Computed values

Substitutional Co on the Hf site in ordered Hf₀.₅Zr₀.₅O₂ (Pc) (polar orthorhombic phase, Hf and Zr in alternate (001) planes, charge -3, spin 1, about C1 symmetry, nucleus: O with 1 Hf at 2.08 Å, 2 Zr at 2.11 to 2.17 Å and 1 Co at 2.35 Å, 2.35 Å from the atom with the most spin) was studied in HSE, where its principal ¹⁷O hyperfine value (smallest in size) equals -9.18 MHz, its principal ¹⁷O hyperfine value (middle in size) equals -9.46 MHz, its principal ¹⁷O hyperfine value (largest in size) equals -15.7 MHz and its core-polarization part of the isotropic ¹⁷O hyperfine coupling equals 0.99 MHz.

Within LAK on r2SCAN geometries, an O atom (bonded to 3 Zn; 2.85 Å from the defect) at an O vacancy holding one H (charge +1; as H on metal; the missing O was bonded to 2 In and 2 Zn; nearest metals Zn at 1.8 Å, In at 2.0 Å, In at 2.5 Å, Zn at 2.7 Å and In at 3.5 Å) in amorphous In-Ga-Zn oxide (In:Ga:Zn = 2:1:3) (remark: such values missed their lab check; a learned potential made the glass) is found to have a quadrupole coupling C_Q of ¹⁷O of -3.18 MHz.

Substitutional Ir on the Ge site in rutile germanium dioxide (P4₂/mnm) (lowest-energy structure taken separately for each charge) was studied in HSE (remark: the supercell may bias an open shell's anisotropy; not checked against measurements), where its transition level above the valence band top at a hydrostatic volume change of -1.5% (+1/0) equals 1.457 eV, its transition level above the valence band top at a hydrostatic volume change of +1.5% (+1/0) equals 1.451 eV, its transition level above the valence band top at -2% biaxial strain in the (001) plane (+1/0) equals 1.464 eV, its transition level above the valence band top at +2% biaxial strain in the (001) plane (+1/0) equals 1.492 eV, its transition level above the valence band top at -1% strain under uniaxial stress along [100] (+1/0) equals 1.457 eV and its transition level above the valence band top at +1% strain under uniaxial stress along [100] (+1/0) equals 1.461 eV.

the exit-channel complex of the gas-phase SiCl₂(CH₃)₂ + Al(CH₃)₃ → SiCl(CH₃)₃ + Al(CH₃)₂Cl ligand exchange (singlet state) was studied in PW6B95-D3(BJ)//ωB97X-D3(BJ) (remark: not checked against measurements), where its enthalpy at 298 K relative to the separated reactants equals -122.7 kJ/mol.

Within r2SCAN with HSE06 band edges, substitutional K on the Ga site in ordered Ga₀.₈₇₅Al₀.₁₂₅As (F-43m) (ordered alloy, 24g site, 4 As neighbours at a mean 2.46 Å) (remark: spin-orbit coupling matters here, and is left out) is found to have a transition level above valence band (-1/-2) of 0.87 eV and a transition level below conduction band (-1/-2) of 0.61 eV.

The reaction H2O(g) + C2H5* → OH* + C2H6(g) (exchange with a surface group; the molecule's H atom bonds to the surface group's C atom, and the rest of the molecule stays on the surface) at a surface Al atom on otherwise adsorbate-free AlN(10-10) surface (adjacent N-H group, surface supercell of 1.23 nm²) was studied in r2SCAN+rVV10, where its zero-point correction to the reaction energy (from the separated reactants to the separated products) equals 0.08 eV.

Within r2SCAN+rVV10, an N atom (in C2H6N; bonded to 2 C, and to Ge of the surface) of reacted Ta(NMe2)5 (split into C8H24N4Ta (on Ge) and C2H6N (on Ge)) on bare Ge(100), with buckled dimers (p(2×2)) (coverage 0.78 per nm²) (remark: other products may be lower) is found to have a bond length N-C of 1.45 Å, a bond length N-Ge (to the surface) of 1.89 Å and a height above the adsorbate-free surface's top heavy atom of 1.4 Å.

An O atom (bonded to 1 In and 3 Zn; 3.44 Å from the defect) at interstitial H (charge -1; as a hydroxyl; nearest metals Zn at 2.3 Å, Zn at 2.5 Å, Zn at 2.7 Å, In at 2.7 Å and In at 2.7 Å) in amorphous In-Zn oxide (In:Zn = 1:3) was studied in r²SCAN (remark: not checked against measurements; a learned potential made the glass; it may ionize in a larger cell; metals trap two of the electrons, and in HSE06 such forms are almost never as stable as charge +1; without the cell's charged background, about 0.2 eV higher per unit of positive charge; with the core hole its sign may differ), where its initial-state O 1s binding-energy shift (relative to its element's mean in the defect-free film) equals -0.40 eV and its initial-state O 1s binding-energy shift (relative to the same atom without the defect) equals -0.14 eV.

Within HSE06 ΔSCF on r2SCAN+rVV10 geometries, a C atom (in a molecule with no bond to the surface; bonded to 2 H and 2 C; one of 2 alike) of intact adsorbed BuOH on OH-terminated α-cristobalite SiO₂(101) bearing 4.9 single Si–OH groups per square nanometer (coverage 0.61 × 10¹⁴ cm⁻²) (remark: not checked against measurements) is found to have a core-level C 1s binding-energy shift (relative to C bonded to 2 H and 2 C in gaseous BuOH, a mean over 2 such atoms) of -0.17 eV.

Within PBEsol on HSE06 geometries, an N vacancy (charge +3; 5.1 Å into the amorphous Si3N4 from the interface at the Ga face (0001) of GaN; nearest its centre are N at 2.6 Å, Si at 2.7 Å and N at 2.8 Å) in a stack of Si3N4 on the polar faces of GaN (remark: atoms' shifts narrowly missed their lab check; one small model of the interface; includes a wider rearrangement of the stack; a lower structure may be missing) is found to have an initial-state N 1s binding-energy shift caused by the defect (one atom 3.2 Å from the defect's centre, the lower in value of 2 sorts there) of 1.17 eV, an initial-state N 1s binding-energy shift caused by the defect (one atom 3.2 Å from the defect's centre, the higher in value of 2 sorts there) of 1.29 eV, an initial-state Si 2p binding-energy shift caused by the defect (one atom 3.3 Å from the defect's centre) of 0.89 eV and an initial-state N 1s binding-energy shift caused by the defect (one atom 3.3 Å from the defect's centre) of 1.25 eV.

Within ωB97M-V/SMD//B3LYP-D4, Si–Si bond rupture on H₂O attack in aqueous medium (silicon represented by the cluster SiH₂(SiH₃)–SiH₃) (direct reaction in pure water with 2 more waters included explicitly, no intermediate adduct) (remark: this method missed its lab check) is found to have a Gibbs energy barrier at 25 °C (largest rise from the reactants or any minimum reached first) of 151.3 kJ/mol and a log10 of the Eyring rate per bond in s⁻¹ (25 °C, in pure water) of -13.7.

Within transition-state theory on r2SCAN+rVV10, the reaction Hf-O + NH3 → Hf-NH2 + H-O of one molecule with one Hf-O bond in amorphous HfAl2O5 (at one 3.89 Å bond picked for a low transition state, with the attacked Hf bonded to 6 O, and the leaving O to 1 Al and 2 Hf at angles of 64°, 67° and 134° to the bond) (remark: not checked against measurements; a learned potential made the glass; other bonds change too; may be several orders of magnitude too high; the search is unsure in glasses with a metal; the attacked bond doesn't fully break; a higher saddle may lie on the way; no tunnelling or back reaction) is found to have a log10 of the rate constant in s⁻¹ (once the molecule is beside the bond, 25 °C) of 7.1.